Calculated properties

1. (112) tetragonal AlGeNi5 surface in No. 123: r2SCAN electron work function 4.88 eV
2. trigonal Na2NiPt2Si3 in No. 156: RPA on RPBE's orbitals, for r2SCAN+rVV10's lowest face surface formation energy calculated within the random-phase approximation (RPA) 0.24 J m-2
3. cubic ZnAl2S4 (zinc thioaluminate) in No. 227, (100)-oriented surface, another termination: r2SCAN (remark: may be polar) surface energy per unit area 0.87 J m-2
4. trigonal Al4B9Sc6 in No. 164: r2SCAN bulk modulus B0 142 GPa
5. tetragonal PdSe (palladium(II) selenide) in No. 131: r2SCAN total magnetic moment per atom 0.00 Bohr magnetons per atom
6. (0001) trigonal Hf5N6 surface in No. 164: PET-MAD, on structures that it relaxed and DFT didn't (remark: on (0001), O next to Hf, H to Hf and N) H2O dissociation barrier from the adsorbed state, with energies and relaxed structures from a machine-learned interatomic potential 0.27 eV, ETS for H2O dissociation (relaxed and evaluated with an ML potential) -0.21 eV
7. Ag3ScSb2S6 in R-3: HSEsol total magnetic moment per atom 0.00 Bohr magnetons per atom
8. cubic Al6Co17Fe9 in No. 225: r2SCAN V/N 11.4 Å³/atom
9. (11-23) rhombohedral Li2Na2S5Zn3 surface in No. 160: r2SCAN surface energy per unit area 0.54 J m-2
10. orthorhombic BaCaZn in No. 63: r2SCAN shear modulus 10 GPa, elastic modulus 25 GPa
11. orthorhombic BeN2Th in No. 62: r2SCAN D_calc 9.26 g cm⁻³, crystal binding energy relative to isolated atoms 6.19 eV/atom [observed: BeN2Th (hexagonal): density 9.464 g/cm³ (X-ray density)]
12. Nb2WB2 in P4/mbm, species: O2: r2SCAN exothermicity of the O2 uptake reaction 7.54 eV per molecule, O2 mass uptake (step 1) 32.7 %
13. tetragonal BaCuO3ScSrTe in No. 129: HSE06+D3 V/N 17.2 Å³/atom
14. monoclinic BaMo3O10 (barium trimolybdate) in No. 14: HSE06 calculated VBM–CBM gap 3.88 eV
15. orthorhombic AlVO4 (aluminum vanadate) in No. 63, (112)-oriented surface: r2SCAN+rVV10 surface energy per unit area 0.89 J m-2
16. orthorhombic Cs4Se4Sn in No. 62: the study of doping limits (r2SCAN, against HSE06's band edges) EF − EV at the p-type doping limit 0.52 eV, CBM energy minus n-type Fermi-level pinning energy -0.12 eV, higher of the two doping limits, each measured into the gap from its band edge 0.52 eV